CsBaBi (F-43m) by DFT-PBE => mass density 4.74 g/cm^3, cohesive energy E_c 2.30 eV per atom